DFT results

Formula; Space group; Method; B0 [GPa]; experimental value
Sn2GeN4; P21/m, no. 11; DFT-PBEsol; 136; -
B1 lead(II) selenide; -; DFT-PBEsol; 54; bulk modulus = 48.5 GPa
SiCO4; C2221; MACE-MPA-0 (machine-learned potential); 54; -
ordered BaSn0.5Ge2.5; Amm2, no. 38; PET-OMAD-S (machine-learned potential); 36; -
NiAgCu2; P4mm, no. 99; MACE-MPA-0 (machine-learned potential); 125; -
FeAs4; C2/c, no. 15; DFT-PBEsol; 112; -
Zr4AlPb; P-6m2, no. 187; EAM (force field); 103; -
Ti2Mo2CN; I-4m2, no. 119; PET-OMat-S (machine-learned potential); 192; -
ordered HgTe0.75Se0.25; P-43m, no. 215; PET-MAD-S 1.6+D3(BJ) (machine-learned potential); 42; -
Sn3Ge6SeS5Te3; P31m, no. 157; PET-OMAD-S (machine-learned potential); 41; -
ordered In0.6Ga0.4P0.6Sb0.2As0.2; Pm, no. 6; PET-MAD-S 1.6 (machine-learned potential); 60; -
HfMoN2; P-6m2, no. 187; PET-OMAD-S (machine-learned potential); 285; -
In10SbP3As6; P1; PET-MAD-S 1.6 (machine-learned potential); 57; -
InSbSTe2; R3m, no. 160; PET-OMat-S+D3(BJ) (machine-learned potential); 39; -
ordered Cd0.5Zn0.5Al1.5Ga0.5O4; P-1, no. 2; MACE-MPA-0 (machine-learned potential); 183; -
Si2GeN4; P21/m, no. 11; PET-OMat-S+D3(BJ) (machine-learned potential); 216; -
ordered Hg0.5Zn0.5Se; P3m1, no. 156; DFT-PBEsol; 56; -
Pa3Sb4; I-43d, no. 220; DFT-PBEsol; 100; -
In2GaTe3; Immm, no. 71; MACE-MPA-0 (machine-learned potential); 40; -
A15 Nb3Sb; -; DFT-PBE; 172; -
ordered Cd0.2Zn0.8S0.8Te0.2; R3m, no. 160; Stillinger-Weber (force field); 97; -
NbZrCN; P3m1, no. 156; SevenNet-l3i5 (machine-learned potential); 280; -
ordered W0.5Mo0.5GeSi; Cm, no. 8; DFT-PBE; 187; -
RuNiAl2; P4/mmm, no. 123; MACE-MPA-0 (machine-learned potential); 176; -
Li4ZnCd3As4; P-43m; PBE+D3(BJ)+U; 56; -
Ga4Al2As5P; P1, no. 1; GFN1-xTB (tight binding); 60; -
Cd4Hg2SeS5; P3m1, no. 156; Stillinger-Weber (force field); 62; -
ordered Al0.4In0.2Ga0.4P; Imm2, no. 44; GFN1-xTB (tight binding); 71; -
Mg2TiGeO6; R3; rigid-ion Morse (force field); 183; -
ordered PbTe0.25S0.75; Pm-3m, no. 221; rev-vdW-DF2; 48; -
ordered AlP0.4As0.6; R3m, no. 160; MACE-MPA-0+D3(BJ) (machine-learned potential); 93; -
Fe2NiAl3; P-3m1, no. 164; DFT-PBEsol; 188; -